First-principles data

1. InAlP2 (P-4m2) with Mg on 12.5% of the In sites (1.4×10²¹ cm⁻³), ordered alloy, periodic array of neutral dopants, at the undoped r2SCAN lattice: DFT (r2SCAN) (remark: the same calculation in HSE06 missed its lab check) change from spin-orbit coupling in the optical effective mass (undoped host with as many holes in rigid bands) 4 %
2. N$_{2}$ on Cp-precovered Rh(111) (1.9 Cp/nm²), 1.57 nm² of surface per periodic cell: RPBE//rev-vdW-DF2 (remark: the same calculation in rev-vdW-DF2 missed its lab check on clean surfaces) adsorption energy (negative if bound) -0.14 eV
3. theta-Al$_{2}$O$_{3}$, V$_{\mathrm{Al}}$-N$_{\mathrm{O}}$ pair, charge +3, spin 1/2, on the Al site with 4 O at a mean 1.77 Å and the O site with 3 Al at a mean 1.83 Å, about Cs symmetry, nucleus: Al with 4 O at 1.74 to 1.89 Å, 2.86 Å from the atom with the most spin, mean of 2 alike: PBEsol on HSE06 geometries quadrupole coupling eQVzz/h of ²⁷Al 16.0 MHz, net spin on the atom (in its Voronoi cell) 0.002 electrons
4. (111)-oriented polar orthorhombic ZrO$_{2}$ (space group Pca2_1) between short-circuited (0001)-oriented ruthenium electrodes, 10 cation layers thick, hcp Ru strained to match the film, abrupt interfaces, single domain, polarization relative to cubic fluorite: LDA on r2SCAN+rVV10 geometries (remark: the same calculation in HSE06 missed its lab check) electron barrier (interface that the polarization points away from) 1.34 eV, electron barrier (interface that the polarization points toward) 1.56 eV, hole barrier (interface that the polarization points away from) 2.44 eV, hole barrier (interface that the polarization points toward) 2.22 eV
5. ZrSiO$_{4}$ with an amorphous structure, reaction Si-O + H2 → Si-H + H-O of one molecule with one Si-O bond, one bond chosen as representative, 1.64 Å long, coordination 4 O at the attacked Si and 2 Si at the leaving O, angle at that O 120°: transition-state theory on r2SCAN+rVV10 (remark: not checked against measurements; a learned potential made the glass; other bonds change too; may be several orders of magnitude too high; the search is unsure in glasses with a metal; the highest of 2 saddles; no tunnelling or back reaction) log10 of the rate constant in s⁻¹ (once the molecule is beside the bond, 25 °C) -28.6, log10 of the rate per bond in s⁻¹ (in equilibrium with the gas at 1 bar, 25 °C) -35.6
6. GaN, V$_{\mathrm{Ga}}$-Cd$_{\mathrm{Ga}}$ pair, net magnetization 2 μB (q = +2), 1 μB (q = +1): DFT (r2SCAN) (remark: the same atoms are lower as another defect; one charge would lose its carrier to a band; from an extrapolated curve; such values missed their lab check) relaxation energy (charge +2, from the geometry of charge +1) 0.48 eV, Huang Rhys factor (charge +2, from the geometry of charge +1) 12
7. GaP, Be$_{\mathrm{Ga}}$, charge -1, Td symmetry, atom: the defect's Be, with 4 P as neighbours: DFT (r2SCAN) single-atom (Einstein) wavenumber (stiffest axis, with all other atoms held) 476 cm-1, single-atom (Einstein) wavenumber (middle axis, with all other atoms held) 476 cm-1, single-atom (Einstein) wavenumber (softest axis, with all other atoms held) 476 cm-1
8. ordered Hf$_{0.5}$Zr$_{0.5}$O$_{2}$ in P2$_{1}$, Gd$_{\mathrm{Hf}}$, chemically ordered alloy, elemental reservoirs (Δμ$_{i}$ = 0 for all species): hybrid DFT (HSE06) (remark: a hybrid suits this metal reservoir poorly; the guest's 4f shell is frozen; not checked against measurements) formation energy with Fermi level in mid gap 1.11 eV, most stable charge with Fermi level in mid gap -1 e, formation energy with Fermi level at valence band top (charge +1) 2.28 eV, formation energy with Fermi level at valence band top (charge -1) 3.98 eV
9. In-Ga-Zn oxide (amorphous, 1:1:2 metal atomic ratio), O atom (bonded to 3 In and 1 Zn; 3.26 Å from the defect) at interstitial H (charge +1; as a hydroxyl; nearest metals In at 2.7 Å, In at 2.8 Å, Zn at 2.9 Å, Zn at 2.9 Å and Ga at 3.1 Å): LAK on r2SCAN geometries (remark: such values missed their lab check; a learned potential made the glass) quadrupole coupling C_Q of ¹⁷O 2.39 MHz
10. aminated m-HfO$_{2}$(001) (3.8 μ-NH$_{2}$ nm⁻², 3.8 μ-OH nm⁻²), Cl atom (bonded to Mo, and to Hf of the surface; accepting an H bond from N) of intact adsorbed MoO2Cl2, surface coverage 0.95 nm⁻²: r2SCAN on r2SCAN+rVV10 geometries (remark: the surface is metastable, as it has a lower form) Bader charge of Cl (ground state) -0.67 e, Bader charge of Cl (with the core hole, counting its charge) 0.02 e, adsorbate's gain of Bader electrons with the core hole (which overstates the charge transfer) 0.19
11. diamond-cubic Ge in Fd-3m, Co on Ge's site, at the measured lattice, charge 0, spin 1/2, about C3v symmetry, nucleus: Ge with 4 Ge at 2.45 to 2.47 Å, 3.97 Å from the atom with the most spin, mean of 6 alike: DD-PBE0 on HSE06 geometries (remark: may be spin-contaminated) net spin on the atom (in its Voronoi cell) -0.012 electrons
12. Si$_{4}$O$_{5}$N$_{2}$/Si(001) stack, O atom (bonded to 2 Si at 1.61 to 1.68 Å with an angle of 119°; 3.2 Å from the defect's centre; 0.6 Å into the Si from the interface) at a Si dangling bond (backed by three Si, a model of the Pb1 centre) with P in place of the Si (charge 0; 0.9 Å into the Si from the interface) in a stack: PBEsol ΔSCF on HSE06 geometries (remark: atoms' shifts narrowly missed their lab check; one small model of the interface; includes this model's interface dipole) core-level O 1s binding-energy shift (relative to the mean line inside the amorphous Si4O5N2 without the defect) -1.29 eV, initial-state part of the O 1s shift (relative to the mean line inside the amorphous Si4O5N2 without the defect) -0.22 eV, final-state (screening) part of the O 1s shift (relative to the mean line inside the amorphous Si4O5N2 without the defect) -1.07 eV
13. Ti$_{2}$CN in I4$_{1}$/amd, vacancy-assisted Li migration, ordered alloy, substitutional on the Ti site, paired with a Ti vacancy: optB86b-vdW on r2SCAN geometries (remark: not checked against measurements; activation energies built on it missed their lab check) migration barrier (in all three dimensions) 3.77 eV, top of the highest hop in which the guest moves (above the lowest guest-vacancy pair) 1.80 eV
14. hydroxylated hexagonal La$_{2}$O$_{3}$(0001) (10.0 OH/nm²), surface O atom (bonded to 2 H and 2 La; donating 2 H bonds to O; 0.3 Å above the adsorbate-free surface's top heavy atom) beside intact adsorbed hexafluoroacetylacetone (enol), surface coverage 0.83 nm⁻²: r2SCAN ΔSCF on r2SCAN+rVV10 geometries (remark: its lab check passed, but had no case like this; one of several forms of this termination; the surface is metastable, as it has a lower form; a bond of the surface opens; a little less sure, as it converged slowly) core-level O 1s binding energy (from the vacuum level of the adsorbate-free surface, calibrated to one measured line) 536.57 eV
15. ordered Ga$_{0.5}$Al$_{0.5}$Sb in P-4m2, O$_{\mathrm{i}}$, alloy with ordered site occupancies, growth conditions best suited to forming the defect, μ_O − μ_O(elemental) = -5.29 eV: r2SCAN+rVV10 with HSE06 band edges (remark: a lower state may be missing; not checked against measurements) formation energy with Fermi level at valence band top (charge +2) 3.85 eV, formation energy with Fermi level at valence band top (charge 0) 3.23 eV, formation energy with Fermi level at valence band top (charge -1) 4.42 eV, formation energy with Fermi level at valence band top (charge -2) 4.72 eV, formation energy with Fermi level in mid gap 3.23 eV
16. clean (110) surface of RuAl, Cl atom (in Cl4Ta; bonded to Ta, and to 2 Ru of the surface) of reacted TaCl5 (split into Cl4Ta (on Al and Ru) and Cl (on Al and Ru)), surface coverage 1.00 nm⁻²: PBEsol ΔSCF on r2SCAN+rVV10 geometries (remark: not checked against measurements; other products may be lower) core-level Cl 2p3/2 binding-energy shift (relative to Cl bonded to Ta in gaseous TaCl5, a mean over 5 such atoms, after adding the adsorbate-free surface's work function) -2.33 eV
17. Cu hopping along the Rh/TiN coincidence interface (Rh(111) ∥ TiN(111), Ti-terminated), 16:13 surface unit cells, twist angle 13.9°, in-plane strain in TiN of -0.4% and -0.4%: RPBE (remark: the same calculation in r2SCAN missed its lab check; an idealized interface; metastable, as the host can rebuild around the defect) migration barrier of the pair of substitutional Cu and a vacancy on Rh sites (along [-101]) 1.74 eV, migration barrier of the pair of substitutional Cu and a vacancy on Rh sites (along [1-21]) 1.74 eV
18. clean (001) face of TiSi$_{2}$ in the C54 structure, C atom (bonded to 3 H and C; one of 6 alike) of intact adsorbed Ti(OiPr)4, surface coverage 0.64 nm⁻²: RPBE ΔSCF on r2SCAN+rVV10 geometries (remark: its lab check passed, but had no case like this; the thin slab distorts; the surface is metastable, as it has a lower form; the hole is probably overscreened in this small cell; a charge-transfer final state, so the main line may lie higher) core-level C 1s binding energy (from the Fermi level, calibrated to one measured line) 285.34 eV
19. OH on Ir(111) with 5.8 preadsorbed CH$_{3}$C per nm², 1.03 nm² of surface per periodic cell: rev-vdW-DF2 (remark: this method missed its lab check on clean surfaces) formation energy (against H2O(g) and H2(g)) 0.21 eV, change in adsorption energy from the clean surface (positive if weaker) 0.01 eV
20. CCHCHC adsorbed on the Si-terminated (10-11) surface of hexagonal MoSi$_{2}$: RPBE//rev-vdW-DF2 (remark: the same calculation in rev-vdW-DF2 missed its lab check) formation energy (against CH4(g) and H2(g)) 6.31 eV
21. Na/Sc co-substituted wurtzite ZnO with cation-site fractions of 8.33% Na and 8.33% Sc, relaxed lattice parameters and positions (zero stress), one Zn$_{40}$Na$_{4}$Sc$_{4}$O$_{48}$ SQS, no configurational averaging: r2SCAN+rVV10 density 5.226 g/cm³, effective polar phonon frequency (perpendicular to c) 399 cm-1, effective polar phonon frequency (along c) 352 cm-1
22. gas-phase protolysis Cu(iPr-amd) + HN(CH3)2 → Cu(N(CH3)2) + HiPr-amd, HiPr-amd: N,N'-diisopropylacetamidine, iPr-amd: N,N'-diisopropylacetamidinate: transition-state theory with Eckart tunneling on r2SCAN-D4//ωB97X-D3(BJ) (remark: the same calculation in ωB97M-V missed its lab check on rates; in ωB97M-V at 300 °C it's limited by the products' separation, so only an upper bound; overstated, as the saddle lies below the reactants; the pair may be trapped as a complex) log10 of the rate constant in cm³ molecule⁻¹ s⁻¹ (100 °C, high-pressure limit) -18.2, log10 of the rate constant in cm³ molecule⁻¹ s⁻¹ (200 °C, high-pressure limit) -16.1, log10 of the rate constant in cm³ molecule⁻¹ s⁻¹ (300 °C, high-pressure limit) -14.7, log10 of the rate constant in cm³ molecule⁻¹ s⁻¹ (400 °C, high-pressure limit) -13.7
23. gaseous Mg(EtCp)F, name: (ethylcyclopentadienyl)fluoromagnesium: CCSD(T)//ωB97X-D3(BJ) (remark: not checked against measurements) vertical ionization energy 8.81 eV, adiabatic ionization energy 8.40 eV, adiabatic electron affinity 0.20 eV, anion vertical detachment energy 0.96 eV
24. interstitial La atom in amorphous hydrogenated silicon carbonitride, a-SiCN:H, containing 21 at.% H, ε$_{F}$ = E$_{g}$/2, referenced to the VBM: PBEsol on r2SCAN geometries (remark: not checked against measurements; the glass is a bond-switching model; the guest binds to a flaw of the glass in some cells) most stable charge state 1 e